[r2SCAN+rVV10 on rescaled PBEsol geometries] NiSi2, A step (close-packed, with a square microfacet) on the (111) surface, fluorite structure, unreconstructed, terrace ending in a whole Si-Ni-Si layer, one layer high, from the vicinal (335) surface with terraces 12.1 Å wide, second lowest-energy edge termination in PBEsol at midway chemical potentials, whose least coordinated atom is Si with 5 neighbours, with 1 more Si atom per period than the crystal and its terraces would have (remark: this method missed its lab check): step formation energy per period at chemical potentials midway between the elemental limits = 1065 meV, step formation energy β per unit length (chemical potentials halfway between the elemental limits) = 280.0 meV/Å, step formation energy per period in the Ni-rich limit (μ_Ni of pure Ni) = 1336 meV, step formation energy per period in the Si-rich limit (μ_Si of pure Si) = 793 meV